DFT results

Within DFT (PBE), monoclinic CoMgNaF5 in Cm, monoclinic is found to have a magnetic moment of 0.0 μB per atom.